Relaxed structures from a DFT study of interstitial Na at the perfect basal screw dislocation in ZnO (P63mc)

They can include metastable forms and reference structures, such as a clean host or a free molecule. Learned potentials proposed many of the starting structures, and made any amorphous part.

The defect in the dipole's cell (NaO288Zn288), relaxed in r2SCAN:
577
Lattice="16.8602 -15.5683 1.6174 16.7856 15.5684 -1.618 0 0 12.941" pbc="T T T"
O 23.57 7.572 -0.695
Zn 10.485 8.098 -0.647
O 12.35 7.48 -0.463
Zn 21.681 8.154 -0.478
O 21.716 10.114 -0.467
Zn 12.356 10.686 -0.477
O 21.713 4.889 -0.365
Zn 12.357 5.504 -0.391
O 17.976 7.478 -0.38
Zn 16.105 8.097 -0.376
O 16.112 10.072 -0.385
Zn 17.979 10.696 -0.379
O 16.105 4.883 -0.295
Zn 17.969 5.505 -0.285
O 17.974 12.671 -0.304
Zn 16.105 13.284 -0.298
O 12.332 2.287 -0.177
Zn 21.762 2.911 -0.158
Zn 25.066 3.586 -0.186
O 17.955 2.284 -0.108
Zn 16.091 2.911 -0.113
O 16.126 -0.303 0.142
Zn 17.992 0.317 0.146
O 21.748 -0.297 0.199
Zn 12.378 0.328 0.202
O 3.937 2.29 0.205
O 26.46 2.297 0.217
Zn 30.156 2.904 0.152
O 17.988 -2.897 0.316
Zn 16.12 -2.275 0.304
Zn 23.582 0.307 0.272
O 12.386 -2.89 0.385
Zn 21.733 -2.282 0.411
O 10.534 -0.288 0.417
Zn 7.712 2.872 0.459
O 23.612 -2.852 0.627
Zn 10.529 -2.25 0.585
O 7.713 4.849 0.588
Zn 26.516 5.663 0.648
O 10.53 -5.459 0.664
Zn 23.615 -4.843 0.665
O 27.35 -5.489 0.952
Zn 6.798 -4.838 0.968
O 6.792 -2.862 1.01
Zn 27.354 -2.268 1.035
O 24.598 5.033 0.953
Zn 9.546 5.483 1.009
O 9.542 7.463 0.968
Zn 24.515 8.126 0.961
O 20.78 7.485 1.137
O 13.302 10.071 1.135
O 29.207 -2.903 1.234
Zn 4.928 -2.265 1.224
O 27.348 -0.284 1.19
O 13.3 4.883 1.226
O 15.165 7.479 1.24
Zn 13.296 8.095 1.153
Zn 18.908 8.104 1.24
O 18.916 10.078 1.239
Zn 15.17 10.688 1.233
Zn 20.779 10.711 1.163
Zn 6.782 0.361 1.289
O 9.483 2.256 1.258
O 18.907 4.881 1.332
Zn 15.165 5.504 1.322
Zn 20.762 5.512 1.258
O 15.163 12.664 1.316
Zn 18.908 13.297 1.316
O 4.94 -0.293 1.432
Zn 29.218 0.3 1.405
O 20.77 2.285 1.441
Zn 13.279 2.916 1.44
O 32.97 -0.311 1.48
Zn 1.19 0.319 1.49
O 15.142 2.29 1.498
Zn 18.9 2.905 1.503
O 15.221 -13.294 1.73
Zn 18.941 -12.653 1.744
O 13.325 -0.297 1.822
O 18.943 -0.302 1.76
Zn 15.187 0.322 1.757
Zn 20.814 0.33 1.833
Na 24.69 2.201 1.827
O 29.209 2.265 1.767
Zn 4.88 2.92 1.825
O 18.945 -10.681 1.911
Zn 15.214 -10.066 1.909
O 15.186 -2.899 1.924
Zn 18.929 -2.275 1.931
Zn 27.395 2.916 1.942
O 13.34 -10.697 1.994
Zn 20.811 -10.056 2
O 15.191 -8.095 1.995
Zn 18.935 -7.476 2.003
O 18.931 -5.502 2.003
Zn 15.195 -4.87 2.006
O 20.787 -2.925 2.01
Zn 13.323 -2.263 2.002
O 24.574 -0.189 2.033
Zn 9.546 0.345 2.025
O 20.806 -8.081 2.102
Zn 13.33 -7.464 2.078
O 13.326 -5.495 2.098
Zn 20.801 -4.898 2.087
O 6.709 2.26 2.052
O 9.573 -2.875 2.204
Zn 24.545 -2.199 2.24
O 27.356 4.87 2.218
Zn 6.761 5.479 2.209
O 9.612 -7.989 2.264
Zn 24.551 -7.471 2.298
O 24.555 -5.488 2.276
Zn 9.59 -4.848 2.291
O 7.734 -5.471 2.588
Zn 26.402 -4.847 2.564
O 26.38 -2.857 2.65
Zn 7.743 -2.236 2.636
O 10.504 4.866 2.626
Zn 23.586 5.441 2.646
O 23.583 7.431 2.553
Zn 10.485 8.095 2.581
O 3.991 -2.885 2.842
Zn 12.357 5.504 2.843
O 12.35 7.48 2.77
Zn 21.727 8.091 2.761
O 16.109 10.072 2.849
O 21.727 10.069 2.769
Zn 12.358 10.678 2.756
Zn 30.156 -2.289 2.854
O 7.79 -0.266 2.867
Zn 26.402 0.261 2.869
Zn 10.479 2.905 2.875
O 16.101 4.883 2.94
O 21.716 4.881 2.863
Zn 17.966 5.505 2.948
O 17.973 7.48 2.855
Zn 16.103 8.098 2.858
Zn 17.976 10.695 2.858
O 17.974 12.669 2.931
Zn 16.105 13.284 2.935
O 30.157 -0.316 3.022
O 2.133 -0.301 3.104
Zn 3.995 0.339 3.056
Zn 32.025 0.303 3.097
O 12.331 2.285 3.055
O 17.942 2.286 3.114
Zn 16.078 2.911 3.116
Zn 21.566 2.917 3.142
O 23.26 2.108 3.326
O 18.008 -13.283 3.363
Zn 16.147 -12.665 3.352
O 16.125 -0.303 3.375
Zn 12.377 0.326 3.436
Zn 17.995 0.317 3.375
O 3.939 2.289 3.441
Zn 30.138 2.896 3.4
O 16.139 -10.694 3.528
Zn 18.008 -10.067 3.53
O 17.989 -2.905 3.545
Zn 16.123 -2.275 3.54
O 21.669 -0.391 3.458
O 26.284 2.245 3.487
O 21.752 -10.676 3.617
Zn 12.445 -10.059 3.631
O 17.996 -8.094 3.621
Zn 16.131 -7.47 3.613
O 16.127 -5.498 3.624
Zn 17.997 -4.878 3.62
O 12.386 -2.893 3.62
Zn 21.705 -2.345 3.648
O 12.392 -8.092 3.7
Zn 21.753 -7.475 3.72
O 21.752 -5.494 3.711
Zn 12.4 -4.859 3.717
O 10.533 -0.294 3.652
Zn 23.509 0.239 3.726
Zn 7.714 2.871 3.693
Zn 10.528 -2.256 3.82
O 7.713 4.849 3.823
Zn 26.375 5.479 3.842
O 23.611 -8.109 3.915
Zn 10.55 -7.423 3.919
O 10.531 -5.462 3.92
Zn 23.612 -4.861 3.892
O 23.601 -2.875 3.852
O 27.349 -5.491 4.171
Zn 6.795 -4.842 4.209
O 6.791 -2.869 4.248
Zn 9.547 5.481 4.243
O 9.545 7.462 4.201
Zn 24.513 8.087 4.173
Zn 27.355 -2.297 4.287
O 24.547 4.828 4.276
O 20.781 7.475 4.377
Zn 13.296 8.091 4.388
O 13.302 10.066 4.37
Zn 20.785 10.694 4.388
O 29.215 -2.913 4.467
Zn 4.929 -2.263 4.462
O 27.368 -0.322 4.46
Zn 6.783 0.363 4.524
O 9.485 2.254 4.492
O 13.299 4.882 4.46
Zn 20.772 5.504 4.493
O 15.166 7.479 4.476
Zn 18.912 8.098 4.473
O 18.918 10.073 4.472
Zn 15.17 10.686 4.468
Zn 29.22 0.302 4.648
Zn 24.461 2.872 4.581
O 18.902 4.891 4.569
Zn 15.164 5.504 4.558
O 15.169 12.661 4.55
Zn 18.913 13.29 4.55
O 4.941 -0.292 4.667
O 32.971 -0.312 4.709
Zn 1.192 0.316 4.724
O 15.137 2.289 4.734
Zn 13.274 2.914 4.674
O 20.63 2.259 4.756
Zn 18.806 2.921 4.768
O 15.207 -13.296 4.968
Zn 18.942 -12.655 4.981
O 18.899 -0.324 5.007
Zn 15.184 0.32 4.989
O 29.15 2.268 4.995
O 18.945 -10.683 5.148
O 13.322 -0.3 5.058
Zn 20.763 0.309 5.062
Zn 4.882 2.92 5.06
Zn 27.288 2.878 5.114
O 13.352 -10.706 5.244
Zn 15.218 -10.069 5.152
Zn 20.811 -10.061 5.235
O 15.196 -8.097 5.233
Zn 18.934 -7.478 5.238
O 18.927 -5.504 5.24
Zn 15.194 -4.873 5.241
O 15.184 -2.902 5.156
Zn 13.32 -2.268 5.239
Zn 18.917 -2.292 5.17
O 20.804 -8.087 5.337
Zn 13.336 -7.469 5.323
O 13.327 -5.499 5.336
Zn 20.798 -4.905 5.334
O 20.778 -2.931 5.279
O 24.607 -0.331 5.307
Zn 9.546 0.343 5.258
O 6.712 2.26 5.287
O 9.57 -2.878 5.442
O 27.331 4.836 5.445
Zn 6.762 5.476 5.446
O 9.584 -8.115 5.495
Zn 24.549 -7.484 5.532
O 24.551 -5.501 5.51
Zn 9.58 -4.848 5.535
Zn 24.556 -2.301 5.486
O 7.733 -5.505 5.818
Zn 26.409 -4.893 5.804
O 23.58 7.448 5.796
Zn 10.489 8.079 5.82
O 26.398 -2.915 5.895
Zn 7.74 -2.236 5.873
O 10.503 4.865 5.862
Zn 23.579 5.478 5.896
O 12.355 7.474 6.007
Zn 21.72 8.095 5.996
O 21.726 10.07 6.005
Zn 12.361 10.676 5.99
O 3.994 -2.899 6.074
Zn 30.163 -2.292 6.085
O 7.789 -0.267 6.103
Zn 26.36 0.301 6.079
Zn 10.478 2.903 6.11
O 21.723 4.865 6.104
Zn 12.359 5.499 6.079
O 17.976 7.482 6.093
Zn 16.105 8.097 6.094
O 16.111 10.071 6.084
Zn 17.98 10.691 6.092
O 23.478 2.211 6.189
O 16.1 4.887 6.178
Zn 17.966 5.511 6.191
O 17.978 12.665 6.166
Zn 16.11 13.282 6.167
O 2.137 -0.306 6.336
O 30.174 -0.319 6.251
Zn 3.997 0.338 6.292
Zn 32.036 0.307 6.329
O 12.332 2.286 6.293
Zn 21.651 2.883 6.309
O 17.897 2.28 6.386
Zn 16.045 2.917 6.366
O 18.007 -13.286 6.598
Zn 16.146 -12.665 6.584
O 16.105 -0.31 6.615
Zn 17.97 0.313 6.618
Zn 30.118 2.9 6.601
O 21.733 -0.329 6.684
Zn 12.377 0.326 6.671
O 3.942 2.287 6.676
O 16.145 -10.695 6.768
Zn 18.011 -10.065 6.768
O 17.979 -2.909 6.789
Zn 16.114 -2.28 6.776
O 26.301 2.244 6.753
O 21.752 -10.676 6.854
Zn 12.399 -10.076 6.854
O 12.383 -8.104 6.931
O 17.999 -8.092 6.86
Zn 16.132 -7.472 6.851
O 16.124 -5.5 6.861
Zn 17.993 -4.881 6.858
O 12.381 -2.905 6.855
Zn 21.729 -2.301 6.88
O 10.532 -0.293 6.886
Zn 23.575 0.317 6.873
Zn 7.713 2.872 6.931
Zn 21.751 -7.489 6.957
O 21.746 -5.511 6.951
Zn 12.386 -4.875 6.95
Zn 10.522 -7.474 7.119
O 10.522 -5.501 7.147
Zn 23.606 -4.892 7.133
O 23.592 -2.913 7.101
Zn 10.528 -2.255 7.054
O 7.712 4.849 7.062
Zn 26.387 5.477 7.062
O 23.613 -8.112 7.154
O 27.357 -5.51 7.416
Zn 6.798 -4.858 7.437
O 9.547 7.457 7.441
Zn 24.517 8.089 7.413
O 6.793 -2.882 7.482
Zn 27.366 -2.291 7.505
O 24.552 4.846 7.534
Zn 9.547 5.477 7.482
Zn 24.559 2.877 7.628
O 20.787 7.468 7.617
Zn 13.297 8.091 7.625
O 13.304 10.067 7.607
Zn 20.784 10.697 7.622
O 29.222 -2.917 7.7
Zn 4.931 -2.272 7.695
O 27.384 -0.319 7.658
O 9.486 2.257 7.729
O 13.299 4.882 7.698
Zn 20.782 5.494 7.722
O 15.166 7.479 7.712
Zn 18.917 8.096 7.711
O 18.92 10.071 7.71
Zn 15.173 10.685 7.703
Zn 6.781 0.362 7.76
O 18.915 4.885 7.804
Zn 15.163 5.506 7.797
O 15.175 12.659 7.785
Zn 18.912 13.291 7.786
O 4.941 -0.299 7.903
O 32.98 -0.314 7.94
Zn 29.233 0.297 7.871
O 20.699 2.267 7.931
Zn 13.269 2.915 7.918
Zn 1.199 0.317 7.956
O 15.13 2.288 7.989
Zn 18.852 2.911 7.981
O 15.194 -13.291 8.194
Zn 18.946 -12.654 8.212
O 18.916 -0.316 8.235
Zn 15.175 0.319 8.232
O 29.184 2.263 8.228
O 13.315 -0.305 8.295
Zn 20.775 0.313 8.281
Zn 4.881 2.922 8.297
Zn 27.342 2.889 8.331
O 18.947 -10.683 8.385
Zn 15.205 -10.07 8.381
O 15.181 -2.904 8.396
Zn 18.919 -2.288 8.401
O 13.338 -10.704 8.468
Zn 20.813 -10.06 8.474
O 15.191 -8.097 8.468
Zn 13.326 -7.474 8.548
Zn 18.938 -7.472 8.476
O 18.931 -5.498 8.477
Zn 15.189 -4.876 8.476
O 20.785 -2.913 8.501
Zn 13.316 -2.273 8.471
O 24.635 -0.329 8.488
Zn 9.546 0.347 8.493
O 6.71 2.259 8.523
O 20.805 -8.087 8.579
O 13.323 -5.503 8.569
Zn 20.801 -4.889 8.563
O 9.583 -8.12 8.735
O 9.573 -2.887 8.674
Zn 24.57 -2.307 8.696
O 27.333 4.84 8.684
Zn 6.761 5.482 8.684
Zn 24.553 -7.485 8.772
O 24.558 -5.502 8.753
Zn 9.584 -4.859 8.76
Zn 26.416 -4.887 9.037
O 23.589 7.439 9.044
O 7.733 -5.505 9.056
O 26.409 -2.906 9.123
Zn 7.744 -2.236 9.102
O 10.504 4.866 9.101
Zn 23.589 5.475 9.138
Zn 10.489 8.086 9.057
O 23.443 2.147 9.178
O 12.355 7.477 9.244
Zn 21.725 8.097 9.232
O 21.729 10.071 9.24
Zn 12.363 10.679 9.227
O 3.993 -2.897 9.309
Zn 30.169 -2.298 9.316
O 7.79 -0.268 9.335
Zn 26.398 0.276 9.277
Zn 12.358 5.502 9.317
O 17.975 7.477 9.326
Zn 16.105 8.097 9.33
O 16.11 10.071 9.321
Zn 17.977 10.694 9.325
Zn 10.476 2.905 9.351
O 16.103 4.882 9.411
O 21.74 4.869 9.351
Zn 17.967 5.504 9.419
O 17.975 12.668 9.402
Zn 16.106 13.283 9.406
O 30.186 -0.325 9.478
Zn 3.995 0.34 9.525
O 12.329 2.287 9.534
Zn 21.648 2.895 9.523
O 2.135 -0.305 9.574
Zn 32.048 0.305 9.56
O 17.948 2.285 9.616
Zn 16.082 2.91 9.599
O 18.011 -13.286 9.827
Zn 16.152 -12.661 9.801
O 16.118 -0.306 9.849
Zn 17.982 0.316 9.849
Zn 30.169 2.907 9.815
O 21.724 -0.327 9.913
Zn 12.377 0.328 9.908
O 3.938 2.289 9.91
O 16.141 -10.692 9.997
Zn 18.009 -10.061 10
O 17.986 -2.901 10.025
Zn 16.118 -2.278 10.01
Zn 23.573 0.244 10.03
O 26.351 2.227 9.965
O 21.754 -10.675 10.091
Zn 12.406 -10.07 10.083
O 17.998 -8.089 10.095
Zn 16.131 -7.47 10.083
O 16.127 -5.497 10.095
Zn 17.996 -4.875 10.094
O 12.381 -2.904 10.092
Zn 21.726 -2.306 10.112
O 10.532 -0.289 10.12
O 12.384 -8.1 10.168
Zn 21.752 -7.474 10.193
O 21.75 -5.494 10.184
Zn 12.389 -4.873 10.184
Zn 7.712 2.874 10.167
Zn 10.527 -7.468 10.344
O 23.601 -2.887 10.329
Zn 10.53 -2.249 10.282
O 7.714 4.851 10.296
Zn 26.393 5.493 10.292
O 23.612 -8.104 10.393
O 10.524 -5.498 10.38
Zn 23.611 -4.873 10.367
Zn 24.541 2.762 10.563
Zn 24.534 8.153 10.623
O 27.358 -5.502 10.655
Zn 6.794 -4.836 10.662
O 6.791 -2.865 10.712
Zn 27.372 -2.287 10.738
Zn 9.546 5.485 10.718
O 9.544 7.466 10.677
O 24.566 4.757 10.834
O 20.78 7.476 10.848
O 13.302 10.071 10.846
Zn 20.778 10.715 10.847
O 29.227 -2.912 10.936
Zn 4.928 -2.259 10.926
O 27.397 -0.309 10.888
O 13.301 4.883 10.933
O 15.166 7.479 10.947
Zn 13.297 8.095 10.861
Zn 18.907 8.102 10.942
O 18.918 10.075 10.943
Zn 15.171 10.686 10.94
Zn 6.783 0.364 10.993
O 9.483 2.256 10.966
O 18.908 4.878 11.036
Zn 15.166 5.504 11.03
Zn 20.758 5.504 10.95
O 15.169 12.661 11.023
Zn 18.907 13.298 11.021
O 4.941 -0.29 11.136
Zn 29.258 0.282 11.101
O 32.973 -0.312 11.184
Zn 1.194 0.319 11.194
O 15.143 2.289 11.215
O 20.775 2.288 11.18
Zn 13.281 2.915 11.15
Zn 18.902 2.905 11.223
O 15.23 -13.295 11.423
Zn 18.941 -12.653 11.447
O 29.267 2.252 11.447
O 13.322 -0.299 11.528
O 18.93 -0.306 11.467
Zn 15.184 0.322 11.466
Zn 20.783 0.329 11.519
Zn 4.878 2.922 11.53
Zn 27.463 2.883 11.504
O 18.946 -10.681 11.617
Zn 15.212 -10.066 11.615
O 15.184 -2.9 11.63
Zn 18.925 -2.28 11.638
O 13.34 -10.7 11.701
Zn 20.811 -10.055 11.707
O 15.194 -8.095 11.702
Zn 18.937 -7.468 11.711
O 18.936 -5.492 11.713
Zn 15.193 -4.871 11.71
O 20.794 -2.901 11.74
Zn 13.32 -2.267 11.704
O 24.636 -0.292 11.686
Zn 9.547 0.345 11.73
O 20.805 -8.082 11.812
Zn 13.332 -7.468 11.781
O 13.326 -5.498 11.804
Zn 20.804 -4.88 11.802
O 6.708 2.261 11.757
O 9.574 -2.861 11.905
Zn 24.572 -2.282 11.929
O 27.316 4.848 11.922
Zn 6.761 5.482 11.917
O 9.581 -8.114 11.969
Zn 24.551 -7.469 12.009
O 24.556 -5.485 11.99
Zn 9.594 -4.826 11.985
O 7.742 -5.457 12.282
Zn 26.415 -4.873 12.272
Zn 7.74 -2.232 12.339
O 10.504 4.866 12.333
Zn 23.469 5.66 12.331
O 26.407 -2.888 12.352
O 3.99 -2.883 12.54
Zn 26.407 0.316 12.493
O 23.621 2.275 12.515
Zn 30.162 -2.297 12.561
O 7.789 -0.263 12.572
Zn 10.479 2.905 12.583
O 30.169 -0.322 12.734
O 2.132 -0.3 12.811
Zn 3.995 0.34 12.762
Zn 32.035 0.305 12.804
Zn 16.15 -12.665 13.049
O 18.011 -13.284 13.065
O 16.141 -10.693 13.232
Zn 18.009 -10.064 13.234
O 21.752 -10.674 13.324
Zn 12.416 -10.065 13.318
O 17.997 -8.091 13.327
Zn 16.132 -7.467 13.319
O 16.128 -5.495 13.329
Zn 17.997 -4.871 13.329
O 12.385 -8.097 13.4
Zn 21.757 -7.472 13.425
O 21.762 -5.492 13.413
Zn 12.401 -4.856 13.419
O 23.613 -8.106 13.625
Zn 10.543 -7.419 13.556
